Task: estimate the r2SCAN+rVV10 with HSE06 band edges result for the InN(10-10)/ScAlN2(100) [wurtzite (11-20)] heterojunction.
Answer: VBO (InN relative to ScAlN2) 0.505 eV and CBO (InN relative to ScAlN2) -3.02 eV

Task: estimate the r2SCAN+rVV10 with HSE06 band edges result for the NaF(100)/Sc2O3(100) heterojunction, fit 2.
Answer: VBO (NaF relative to Sc2O3) -3.01 eV and CBO (NaF relative to Sc2O3) 0.139 eV

Task: estimate the r2SCAN+rVV10 with HSE06 band edges result for the ZnTe(110)/RbTbSe2(10-14) heterojunction (remark: 4f levels left out).
Answer: VBO (ZnTe relative to RbTbSe2) 0.525 eV and CBO (ZnTe relative to RbTbSe2) 0.0202 eV

Q: What does r2SCAN+rVV10 with HSE06 band edges give for the BaF2(111)/cubic CdS(111)A heterojunction, fit 2?
A: The VBO (BaF2 relative to CdS) is -3.90 eV and the CBO (BaF2 relative to CdS) is 2.82 eV.

Q: What does r2SCAN+rVV10 with HSE06 band edges give for the LaOBr(001)/rhombohedral InSe(0001) heterojunction?
A: The VBO (LaOBr relative to InSe) is -1.98 eV and the CBO (LaOBr relative to InSe) is 1.92 eV.

Task: estimate the r2SCAN+rVV10 with HSE06 band edges result for the CeO2(111)/InSe(0001) (P6_3/mmc) heterojunction.
Answer: VBO (CeO2 relative to InSe) -0.843 eV and CBO (CeO2 relative to InSe) 1.51 eV

Task: estimate the r2SCAN+rVV10 with HSE06 band edges result for the GaAs(110)/FeP2(010) heterojunction, fit 2.
Answer: VBO (GaAs relative to FeP2) 0.653 eV and CBO (GaAs relative to FeP2) 0.344 eV

Task: estimate the r2SCAN+rVV10 with HSE06 band edges result for the AlP(110)/zinc-blende BN(110) heterojunction.
Answer: VBO (AlP relative to BN) 1.53 eV and CBO (AlP relative to BN) -2.00 eV

Q: What does r2SCAN+rVV10 with HSE06 band edges give for R-3m CdCl2(0001) on R-3m RbPrSe2(0001) (remark: 4f levels left out)?
A: The VBO (CdCl2 relative to RbPrSe2) is -4.75 eV and the CBO (CdCl2 relative to RbPrSe2) is -2.40 eV.

Q: What does r2SCAN+rVV10 with HSE06 band edges give for the Ge2ON2(100)/Zn2SnO4(011) [spinel (111)] heterojunction?
A: The VBO (Ge2ON2 relative to Zn2SnO4) is 0.366 eV and the CBO (Ge2ON2 relative to Zn2SnO4) is 2.01 eV.

Task: estimate the r2SCAN+rVV10 with HSE06 band edges result for Fm-3m PbS(100) on Fd-3m ZnRh2O4(100).
Answer: VBO (PbS relative to ZnRh2O4) 1.55 eV and CBO (PbS relative to ZnRh2O4) -0.944 eV

Q: What does r2SCAN+rVV10 with HSE06 band edges give for the NaCl(100)/ZnAl2Te4(001) heterojunction, fit 3?
A: The VBO (NaCl relative to ZnAl2Te4) is -3.59 eV and the CBO (NaCl relative to ZnAl2Te4) is 0.898 eV.